Calculated properties

At the a hydrogen-like model (on r²SCAN's band mass) level, an Al_i center in CaBi2O6 (P-31m, no. 162) (remark: a hydrogen-like estimate) shows a defect's donor level, below the conduction-band bottom of 0.04 eV.